Computed values

Compound & Space group & experiment & Method & Remark & Bulk modulus [GPa] \\
\hline
NiAl2 & I4/mmm & - & DFT-PBE & - & 124 \\
dhcp Al & P63/mmc & Al (Fm-3m): bulk modulus 75 GPa (adiabatic) & SevenNet-0 (machine-learned potential) & - & 79 \\
cubic scandium & Im$\bar{3}$m, #229 & Sc (α, close-packed hexagonal, P63/mmc): bulk modulus 56.6 GPa (300 K) & DFT-PBE & - & 54 \\
trigonal GeSi$_{11}$ & P3m1, #156 & - & DFT-PBEsol & - & 92 \\
B2 RuTi & Pm-3m & - & revPBE & - & 208 \\
PdNiSi2 & Pmn21 & - & SevenNet-0 (machine-learned potential) & doubtful: it relaxed to a cell whose proportions differ from the given one's by over 8% & 150 \\
tetragonal zirconium dioxide & - & ZrO2 (ZrO2 type, 7-coordinated, P21/c): bulk modulus 210 GPa & DFT-PBE & - & 168 \\
NbTiO4 & P4/mmm & - & MACE-MPA-0 (machine-learned potential) & - & 240 \\
orthorhombic Al$_{2}$PAs & Ima2, #46 & - & GFN1-xTB (tight binding) & - & 69 \\
trigonal thorium hafnium oxide (ThHf$_{2}$O$_{6}$) & P$\bar{3}$1m, #162 & - & SevenNet-0 (machine-learned potential) & - & 165 \\
orthorhombic barium metasilicate & Amm2, #38 & - & MACE-MPA-0 (machine-learned potential) & - & 82 \\
hexagonal intermetallic Mg$_{2}$Bi & P6/mmm, #191 & - & DFT-PBEsol & - & 40 \\